Rb<sub>3</sub>NaCu<sub>2</sub>Cl<sub>8</sub> [C2/m, No. 12]
functional: r2SCAN+rVV10
distance between the nearest copper and chlorine atoms: 2.16 Å
distance between the nearest sodium and chlorine atoms: 2.68 Å
distance between the nearest rubidium and chlorine atoms: 3.13 Å